BaSrGe2 [No. 26] | PET-MAD-S 1.6 (machine-learned potential) | formation energy from the elements -0.71 eV atom⁻¹
LiO2 [No. 61] | DFT-LDA (remark: doubtful: it includes the strain energy of another functional's geometry) | formation energy from the elements -1.20 eV atom⁻¹
Mn3CoNi4Al8 [No. 139] | MACE-MPA-0 (machine-learned potential) | formation energy from the elements -0.50 eV atom⁻¹
Sc4Nb4Bi3As [No. 38] | DFT (PBEsol) | formation energy from the elements -0.48 eV atom⁻¹
CuGaSn2O6 [R3] | DFT (PBEsol) | formation energy from the elements -1.48 eV atom⁻¹
LiNbSe3 [No. 148] | MACE-MPA-0 (machine-learned potential) | formation energy from the elements -0.81 eV atom⁻¹
Lu3InO6 [No. 148] | r2SCAN+D3(BJ) (remark: doubtful: it includes the strain energy of another functional's geometry) | formation energy from the elements -3.41 eV atom⁻¹
Ag2Sn3SiAs6 [P1] | SG4 (remark: doubtful: it includes the strain energy of another functional's geometry) | formation energy from the elements 0.05 eV atom⁻¹
MgY2HfO6 [P21/c] | DFT (PBEsol) | formation energy from the elements -3.43 eV atom⁻¹
In6Te2SeS12 [No. 87] | DFT (r2SCAN) | formation energy from the elements -0.49 eV atom⁻¹
YbZn11 [No. 141] | MACE-MPA-0 (machine-learned potential) | formation energy from the elements -0.18 eV atom⁻¹
CdHgZn2S4 [No. 82] | vdW-DF-cx | formation energy from the elements -0.67 eV atom⁻¹
Cr2AgS4 [No. 12] | PET-OMat-S (machine-learned potential) | formation energy from the elements -0.53 eV atom⁻¹
YSiO [No. 166] | DFT (PBEsol) | formation energy from the elements -2.25 eV atom⁻¹
PbCdBr2I2 [No. 12], two-dimensional structure, 1-layer | rVV10 | formation energy from the elements -0.96 eV atom⁻¹
Ni3P [No. 63] | DFT (r2SCAN) | formation energy from the elements -0.43 eV atom⁻¹ [experiment: Ni3P (Fe3P type, I-4): formation enthalpy -202.5 kJ/mol, or -0.5247 eV/atom (from red phosphorus)]
SrCoAsO6 [P312] | GAM (remark: doubtful: it includes the strain energy of another functional's geometry) | formation energy from the elements -1.19 eV atom⁻¹
Y3NbO7 [No. 20] | MACE-MPA-0+D3(BJ) (machine-learned potential) | formation energy from the elements -3.52 eV atom⁻¹
Ga5AlN5P [Cm] | hybrid DFT (HSE06) | formation energy from the elements -0.54 eV atom⁻¹
V2Nb2C3Si [No. 156] | TM (remark: doubtful: it includes the strain energy of another functional's geometry) | formation energy from the elements -0.60 eV atom⁻¹
Sr2InGaO5 [No. 46] | PBEsol+D3(BJ) (remark: doubtful: it includes the strain energy of another functional's geometry) | formation energy from the elements -2.45 eV atom⁻¹
ZrPdIn5 [No. 123] | TM (remark: doubtful: it includes the strain energy of another functional's geometry) | formation energy from the elements -0.32 eV atom⁻¹
CsHg2TlTeSe3 [No. 1] | DFT (PBEsol) | formation energy from the elements -0.38 eV atom⁻¹
Ba3Sc2Bi4 [No. 12] | DFT (r2SCAN) | formation energy from the elements -1.02 eV atom⁻¹